LaAu6 in C2/c, Vac_Au (q = 0) (site 1 of 3), 28-atom cell, Au-rich growth conditions; r2SCAN+SOC (remark: doubtful: it includes the strain energy of another functional's geometry); formation energy: 0.80 eV
ScZrIrAg in F-43m, neutral Ag-on-Zr antisite, 32-atom cell, from the pure elements; DFT-r2SCAN; formation energy: 0.62 eV
Mg3Y3IrAgCu in P3, Vac_Mg (q = 0), 27-atom cell, chemical potentials of the pure elements; r2SCAN+SOC (remark: doubtful: it includes the strain energy of another functional's geometry); formation energy: 1.48 eV
PbCd5S2Se4 in Cm, neutral Cd vacancy (site 5 of 5), 36-atom cell, from the pure elements; MACE-MPA-0 (machine-learned potential); formation energy: 1.91 eV
α-FeSO4, Vac_O (q = 0) (2-fold site), 36-atom cell, chemical potentials of the pure elements; DFT-PBEsol (remark: doubtful: the cell isn't fully relaxed); formation energy: 2.49 eV
RuCoNi2Si8 in I4/mmm, Ru_Si (q = 0) (site 1 of 2), 24-atom cell, chemical potentials of the pure elements; DFT-HSE06 (remark: doubtful: it includes the strain energy of another functional's geometry); formation energy: 0.99 eV
Ga4TeS3 in P3m1, Vac_Ga (q = 0) (site 1 of 4), 32-atom cell, chemical potentials of the pure elements; r2SCAN+D3(BJ); formation energy: 3.12 eV
Ta2W3Mo2 in C2/m, Vac_W (q = 0) (next to 2 Mo, 4 Ta and 2 W), 28-atom cell, chemical potentials of the pure elements; DFT-r2SCAN (remark: doubtful); formation energy: 3.73 eV
Ag4Al5 in C2/m, Vac_Al (q = 0) (next to 6 Ag and 6 Al), 27-atom cell, Ag-rich growth conditions; DFT-r2SCAN; formation energy: 0.44 eV
Sc6Au5Ga in C2/m, Vac_Au (q = 0) (12-fold site), 36-atom cell, chemical potentials of the pure elements; DFT-r2SCAN; formation energy: 2.12 eV
Na16Ba6N in Im-3m, Ba_Na (q = 0) (6-fold site), 46-atom cell, chemical potentials of the pure elements; DFT-r2SCAN; formation energy: 0.46 eV
FrCoBr3 in P63/mmc, neutral Co vacancy, 30-atom cell, from the pure elements; DFT-PBEsol; formation energy: 0.99 eV
MgRuSi4 in Fmmm, Si_Ru (q = 0), 24-atom cell, chemical potentials of the pure elements; DFT-r2SCAN; formation energy: 5.76 eV
Ge5Si2C9 in Pm, neutral C vacancy (site 1 of 9), 32-atom cell, from the pure elements; PET-OMAD-S (machine-learned potential); formation energy: -0.52 eV
MgLa2VO6 in R-3, neutral V-on-La antisite, 30-atom cell, from the pure elements; r2SCAN+rVV10 (remark: doubtful: it includes the strain energy of another functional's geometry); formation energy: 5.16 eV
WMo2Ge3Si3 in Cm, neutral Ge vacancy (next to 3 Mo, 5 Si and 2 W), 27-atom cell, from the pure elements; MACE-MPA-0 (machine-learned potential); formation energy: 1.57 eV
Ga6NP2As3 in C2, As_i (q = 0), 36-atom cell, chemical potentials of the pure elements; vdW-DF-C09 (remark: doubtful: it includes the strain energy of another functional's geometry); formation energy: 3.67 eV
CsRbAuP in P2_1/m, H_i (q = 0), 32-atom cell, chemical potentials of the pure elements; r2SCAN+D4 (remark: doubtful: it includes the strain energy of another functional's geometry); formation energy: 0.77 eV
Ti3IrO in I4/mcm, neutral Ti vacancy (14-fold site), 30-atom cell, from the pure elements; DFT-r2SCAN; formation energy: 1.99 eV
Mo2STe3 in P3m1, O_i (q = 0), 36-atom cell, chemical potentials of the pure elements; DFT-r2SCAN (remark: doubtful: it includes the strain energy of another functional's geometry); formation energy: 1.21 eV
YMnRuC2 in I-4m2, Vac_Y (q = 0), 25-atom cell, chemical potentials of the pure elements; DFT-r2SCAN (remark: doubtful: it relaxed to a cell whose proportions differ from the given one's by over 8%); formation energy: 2.12 eV
WMo3C2 in P2, Vac_Mo (q = 0) (site 1 of 3), 24-atom cell, chemical potentials of the pure elements; DFT-PBEsol; formation energy: 2.76 eV
Mo4S5Se3 in P3m1, neutral Se vacancy (site 3 of 3), 36-atom cell, from the pure elements; MACE-MPA-0+D3(BJ) (machine-learned potential); formation energy: 2.58 eV
In3Ga5P5As3 in Pmm2, Vac_P (q = 0) (site 1 of 5), 32-atom cell, chemical potentials of the pure elements; DFT-r2SCAN; formation energy: 3.02 eV